DFT results

Task: estimate the r²SCAN+rVV10 and r²SCAN result for Rb2S2 [Immm].
Answer: frequency ω of the strongest infrared-active mode 139 cm⁻¹, integrated intensity of the strongest infrared absorption band 107 km/mol, infrared intensity sum 296 km/mol and highest longitudinal-optic (LO) polar mode frequency 184 cm⁻¹